Calculated properties

(10-10)-oriented Al3 Ge2 Mg3 Pd1 surface (P-62m, No. 189), 11.7 Å thick film by PET-OMat-S (machine-learned potential) => specific surface energy 0.79 J/m2
(110)-oriented Cr4 V5 surface (I4/mmm, No. 139), 12.3 Å thick film by LDA (remark: doubtful: it includes the strain energy of another functional's geometry) => specific surface energy 3.31 J/m2
(001)-oriented Au1 Cu2 Pd2 surface (C2/m, No. 12), 12.9 Å thick film by WC (remark: doubtful: it includes the strain energy of another functional's geometry) => specific surface energy 1.99 J/m2
Ba2CdAsBi (Cmc21), (110) surface, 18.3 Å film by LDA (remark: doubtful: it includes the strain energy of another functional's geometry) => specific surface energy 0.80 J/m2
(10-10)-oriented Ca1 Cu2 Si1 surface (R-3m, No. 166), 3.5 Å thick film by LDA (remark: doubtful: it includes the strain energy of another functional's geometry) => specific surface energy 1.48 J/m2
Cs2NbSeCl5 (I4mm), (100) surface, 10.9 Å film by GAM => specific surface energy 0.10 J/m2
(10-11)-oriented Cu1 Pt2 surface (R-3m, No. 166), 11.6 Å thick film by MEAM (force field) => specific surface energy 1.52 J/m2
(10-11)-oriented O3 Pt1 Sr1 surface (R-3, No. 148), 9.2 Å thick film by SevenNet-l3i5 (machine-learned potential) => specific surface energy 0.98 J/m2
(10-10)-oriented Al1 Co5 surface (P-62m, No. 189), 11.2 Å thick film by EAM (force field) => specific surface energy 2.26 J/m2
(010)-oriented K1 O1 Tl1 surface (C2/m, No. 12), 5.4 Å thick film by PBEsol => specific surface energy 0.39 J/m2
(010)-oriented Co2 Ni3 Pt1 surface (Amm2, No. 38), 6.4 Å thick film by PET-OMat-S (machine-learned potential) => specific surface energy 2.27 J/m2
NbVMo3 (Cmcm), (010) surface, 15.6 Å film by r2SCAN => specific surface energy 3.17 J/m2